With r²SCAN + spin-orbit coupling, we obtain for LaZnInSe₃ in Pnma a VB spin splitting of 0.00 meV, a linear-in-k valence-band spin-splitting parameter of 0.00 eV Å, a conduction-band spin splitting of 0.00 meV and a spin-splitting coefficient αCB of 0.00 eV Å. Calculations on RbPaAs₂ in R3̄m with r²SCAN + spin-orbit coupling yield a VB spin splitting of 0.00 meV, a linear-in-k valence-band spin-splitting parameter of 0.00 eV Å, a conduction-band spin splitting of 0.00 meV and a spin-splitting coefficient αCB of 0.00 eV Å. With r²SCAN + spin-orbit coupling, we obtain for LaIn₂AlS₆ in C2/c a VB spin splitting of 0.00 meV, a linear-in-k valence-band spin-splitting parameter of 0.00 eV Å, a conduction-band spin splitting of 0.00 meV and a spin-splitting coefficient αCB of 0.00 eV Å. With r²SCAN + spin-orbit coupling, we obtain for cobalt antimony sulfide in Pbca a VB spin splitting of 0.00 meV, a linear-in-k valence-band spin-splitting parameter of 0.00 eV Å, a conduction-band spin splitting of 0.00 meV and a spin-splitting coefficient αCB of 0.00 eV Å. Calculations on GaTiTaO6 in P42nm with r²SCAN + spin-orbit coupling yield a VB spin splitting of 0.00 meV and a conduction-band spin splitting of 0.00 meV. With r²SCAN + spin-orbit coupling, we obtain for LiLuIn₂F₆ in Fm3̄m a VB spin splitting of 0.00 meV, a linear-in-k valence-band spin-splitting parameter of 0.00 eV Å, a conduction-band spin splitting of 0.00 meV and a spin-splitting coefficient αCB of 0.00 eV Å. Calculations on RbAgB2Cl8 in R-3 with r²SCAN + spin-orbit coupling yield a VB spin splitting of 0.00 meV, a linear-in-k valence-band spin-splitting parameter of 0.00 eV Å, a conduction-band spin splitting of 0.00 meV and a spin-splitting coefficient αCB of 0.00 eV Å. Calculations on (HBr)₂(HI) in Cmc2₁ with r²SCAN + spin-orbit coupling yield a VB spin splitting of 12 meV, a linear-in-k valence-band spin-splitting parameter of 0.25 eV Å, a conduction-band spin splitting of 13 meV and a spin-splitting coefficient αCB of 0.41 eV Å. With r²SCAN + spin-orbit coupling, we obtain for silicon monotelluride in Cmc2₁ a VB spin splitting of 68 meV, a conduction-band spin splitting of 35 meV and a spin-splitting coefficient αCB of 0.32 eV Å. With r²SCAN + spin-orbit coupling, we obtain for BaGeS2 in Pmc21 a VB spin splitting of 7 meV, a conduction-band spin splitting of 4 meV and a spin-splitting coefficient αCB of 0.14 eV Å. With r²SCAN + spin-orbit coupling, we obtain for Ba₉Ge₄O in I4/m a VB spin splitting of 0.00 meV, a linear-in-k valence-band spin-splitting parameter of 0.00 eV Å, a conduction-band spin splitting of 0.00 meV and a spin-splitting coefficient αCB of 0.00 eV Å. Calculations on Cs₂SrPa₂O₇ in I4/mmm with r²SCAN + spin-orbit coupling yield a VB spin splitting of 0.00 meV, a linear-in-k valence-band spin-splitting parameter of 0.00 eV Å, a conduction-band spin splitting of 0.00 meV and a spin-splitting coefficient αCB of 0.00 eV Å. With r²SCAN + spin-orbit coupling, we obtain for CaAl₂GeO₆ in C2/c a VB spin splitting of 0.00 meV, a linear-in-k valence-band spin-splitting parameter of 0.00 eV Å, a conduction-band spin splitting of 0.00 meV and a spin-splitting coefficient αCB of 0.00 eV Å. With r²SCAN + spin-orbit coupling, we obtain for C₆H₆CdN₈O₄ in C2/c a VB spin splitting of 0.00 meV, a linear-in-k valence-band spin-splitting parameter of 0.00 eV Å, a conduction-band spin splitting of 0.00 meV and a spin-splitting coefficient αCB of 0.00 eV Å. With r²SCAN + spin-orbit coupling, we obtain for zinc tetrafluoroberyllate in I4̄ a VB spin splitting of 0.00 meV and a conduction-band spin splitting of 0.00 meV. Calculations on Li2SrSiS4 in I-42m with r²SCAN + spin-orbit coupling yield a VB spin splitting of 0.00 meV and a conduction-band spin splitting of 0.00 meV. With r²SCAN + spin-orbit coupling, we obtain for KLiHfF₆ in P3̄1c a VB spin splitting of 0.00 meV, a linear-in-k valence-band spin-splitting parameter of 0.00 eV Å, a conduction-band spin splitting of 0.00 meV and a spin-splitting coefficient αCB of 0.00 eV Å. Calculations on Ba₃TiMoO₈ in R3m with r²SCAN + spin-orbit coupling yield a VB spin splitting of 6 meV, a conduction-band spin splitting of 5 meV and a spin-splitting coefficient αCB of 0.08 eV Å. With r²SCAN + spin-orbit coupling, we obtain for Cs₂Ca(SeO₃)₂ in R3̄m a VB spin splitting of 0.00 meV, a linear-in-k valence-band spin-splitting parameter of 0.00 eV Å, a conduction-band spin splitting of 0.00 meV and a spin-splitting coefficient αCB of 0.00 eV Å. Calculations on LaAl2B28 in P1 with r²SCAN + spin-orbit coupling yield a VB spin splitting of 0.00 meV, a linear-in-k valence-band spin-splitting parameter of 0.09 eV Å and a conduction-band spin splitting of 7 meV. Calculations on C₁₂H₉BrN₄O in P1̄ with r²SCAN + spin-orbit coupling yield a VB spin splitting of 0.00 meV, a linear-in-k valence-band spin-splitting parameter of 0.00 eV Å, a conduction-band spin splitting of 0.00 meV and a spin-splitting coefficient αCB of 0.00 eV Å. With r²SCAN + spin-orbit coupling, we obtain for Cs₂HgGeS₄ in C2 a VB spin splitting of 24 meV and a conduction-band spin splitting of 0.00 meV. Calculations on C₂₂H₁₂Cl₂N₂O in P1̄ with r²SCAN + spin-orbit coupling yield a VB spin splitting of 0.00 meV, a linear-in-k valence-band spin-splitting parameter of 0.00 eV Å, a conduction-band spin splitting of 0.00 meV and a spin-splitting coefficient αCB of 0.00 eV Å. With r²SCAN + spin-orbit coupling, we obtain for RbLuTe₂ in P6₃/mmc a VB spin splitting of 0.00 meV, a linear-in-k valence-band spin-splitting parameter of 0.00 eV Å, a conduction-band spin splitting of 0.00 meV and a spin-splitting coefficient αCB of 0.00 eV Å.